DFT results

Ni3PdB2 in Fmm2, No. 42, (110)-oriented surface, 7.5 Å film by PET-OMat-S (machine-learned potential) (remark: doubtful: the cells may differ in a second way, such as a distortion that only some of them made, so their differences needn't come from the stated change) -> specific surface energy 1.73 J/m2
Ag2CuAl2 in R-3m, (10-11) surface, 7.4 Å film by HSE06 (remark: doubtful: it includes the strain energy of another functional's geometry) -> specific surface energy 1.00 J/m2
ZrCdF6 in Fm-3m, No. 225, (001)-oriented surface, 16.9 Å film by r2SCAN -> specific surface energy 0.32 J/m2
AlZr6N in R-3, No. 148, (11-20)-oriented surface, 12.6 Å film by PBEsol -> specific surface energy 1.91 J/m2
PdPt2Fe3 in P2/m, No. 10, (001)-oriented surface, 6.5 Å film by PET-OMat-S (machine-learned potential) -> specific surface energy 1.70 J/m2
InTeS2 in R-3m, (11-20) surface, 13.2 Å film by r2SCAN -> specific surface energy 0.37 J/m2
Cu2NiSr in R-3m, No. 166, (10-10)-oriented surface, 7.1 Å film by r2SCAN+rVV10 -> specific surface energy 1.53 J/m2
In5NiPd4 in P4/mmm, No. 123, (110)-oriented surface, 6.8 Å film by r2SCAN -> specific surface energy 0.92 J/m2